* Sr<sub>8</sub>Sb<sub>5</sub>Te in I-4, neutral v<sub>Sr</sub> center (site 1 of 2), 28-atom cell: DFT (r2SCAN) mean density of states in a window of roughly ±0.4 eV centred on E<sub>F</sub> 0.650 states/eV per atom
* MgLa2HfO6, (11-20) film, about 11 Å thick, with Se for the outermost O: hybrid DFT (HSE06) calculated E<sub>g</sub> 3.76 eV
* Hf<sub>5</sub>CN<sub>4</sub> in I4/mmm, (001) facet, 11.3 Å film: DFT (r2SCAN) mean density of states in a window of roughly ±0.2 eV centred on E<sub>F</sub> 0.325 states/eV per atom
* Ca<sub>3</sub>GeN<sub>3</sub> in R-3, C<sub>N</sub> center, 1 in 12: r2SCAN+rVV10 net spin magnetization integrated over the cell 0.926 Bohr magnetons, maximum atom-resolved spin moment 0.218 Bohr magnetons
* Zr-Pt-Cu compound Zr<sub>4</sub>PtCu in I422, (100) facet, 6.6 Å film: r2SCAN+SOC (remark: doubtful: it includes the strain energy of another functional's geometry) surface energy γ 1.89 J/m^2
* Ni-Ag-Cu compound NiAg<sub>2</sub>Cu<sub>5</sub> in Pmmm: DFT (r2SCAN) mean density of states in a window of roughly ±0.4 eV centred on E<sub>F</sub> 0.417 states/eV per atom
* PbTe<sub>3</sub> (lead telluride) in P4/nmm: DFT (PBEsol) formation energy -0.13 eV atom⁻¹
* CdZn<sub>2</sub>S<sub>2</sub>Se in P6<sub>3</sub>mc: r2SCAN+SOC (remark: doubtful: it includes the strain energy of another functional's geometry) formation energy -0.87 eV atom⁻¹
* zirconium triselenide in P2<sub>1</sub>/m, B<sub>Se</sub> center (site 3 of 3), 1 in 24: rVV10 lattice parameter along the a axis 5.522 Å, lattice parameter b 3.778 Å, unit-cell parameter c 9.432 Å, average distance from the dopant site to its 4 nearest neighbors 2.293 Å, volume change per atom -1.620 %
* AuAg2 in Fddd, Cd substituting for Ag (next to 8 Ag and 4 Au), 1 in 16: DFT (r2SCAN) energy of substitution -0.32 eV
* Ti-V-Co-Ir compound Ti<sub>2</sub>V<sub>4</sub>Co<sub>5</sub>Ir in Imm2: DFT (r2SCAN) magnetic moment 0.82 μB/atom
* LaAuS2 in Pc, As substituting for S (next to 2 Au), 1 in 16: optB88-vdW (remark: doubtful: it includes the strain energy of another functional's geometry) energy of substitution 2.02 eV
* U<sub>2</sub>PtC<sub>2</sub> (uranium platinum carbide) in I4/mmm, (110) facet, 4.9 Å film: DFT (PBEsol) mean density of states in a window of roughly ±0.2 eV centred on E<sub>F</sub> 2.309 states/eV per atom, spin polarization P close to the Fermi level 82.48 %, maximum atom-resolved spin moment 1.306 Bohr magnetons
* perovskite YGaO<sub>3</sub>, Ge<sub>Ga</sub> center, 1 in 8: SevenNet-0 (machine-learned potential) energy of substitution 1.33 eV
* Ni-In compound Ni<sub>3</sub>In in P6<sub>3</sub>/mmc, Si<sub>Ni</sub> center, 1 in 18: hybrid DFT (HSE06) mean density of states in a window of roughly ±0.4 eV centred on E<sub>F</sub> 0.324 states/eV per atom, spin polarization P close to the Fermi level -17.18 %, maximum atom-resolved spin moment 0.827 Bohr magnetons
* Nb-Mo-Cu-Al compound Nb<sub>3</sub>MoCu<sub>2</sub>Al<sub>6</sub> in P3m1: PET-OMat-S (machine-learned potential) cell volume per atom 15.0 Å³ per atom
* Ba2ZrSnO6 in P4/mmm, neutral Ba vacancy, 30-atom cell, from the pure elements: hybrid DFT (HSE06) (remark: doubtful: it includes the strain energy of another functional's geometry) defect formation enthalpy ΔH<sub>f</sub> 10.66 eV
* Ba<sub>2</sub>MgAu<sub>4</sub>Si<sub>3</sub> (barium magnesium gold silicide) in P-4m2, Al<sub>Si</sub> center (4-fold site), 1 in 12: hybrid DFT (HSE06) mean density of states in a window of roughly ±0.4 eV centred on E<sub>F</sub> 0.344 states/eV per atom
* Ta-Ir-Au compound Ta<sub>2</sub>Ir<sub>2</sub>Au in P4/mbm, neutral v<sub>Au</sub> center, 30-atom cell: r2SCAN+D3(BJ)-ATM mean density of states in a window of roughly ±0.4 eV centred on E<sub>F</sub> 0.558 states/eV per atom
* Ga<sub>3</sub>Al<sub>2</sub>P<sub>3</sub>Sb<sub>2</sub> in Imm2, (100) facet, 4.0 Å film: HISS calculated E<sub>g</sub> 2.49 eV
* Ca2Co3O8 in C2/m: N12 mean density of states in a window of roughly ±0.4 eV centred on E<sub>F</sub> 0.491 states/eV per atom, spin polarization P close to the Fermi level -66.15 %, maximum atom-resolved spin moment 0.635 Bohr magnetons
* Ti-V compound TiV<sub>2</sub> in I4/mmm, (110) facet, 4.3 Å film: DFT (r2SCAN) vacuum work function 4.46 eV
* scandium oxybromide in Pmmn, atomically thin sheet, 2 layers: SevenNet-l3i5+D3(BJ) (machine-learned potential) energy of cleavage 0.22 J/m^2
* Nb<sub>5</sub>B<sub>2</sub>P in Fmmm: HSE12 mean density of states in a window of roughly ±0.4 eV centred on E<sub>F</sub> 0.183 states/eV per atom